{"compound": "rhombohedral GaAlBi2 (11-20) surface", "space_group": "R3m", "system": "11.2 Å thick film", "method": "hybrid DFT (HSE06)", "CBM depth below vacuum [eV]": 3.93}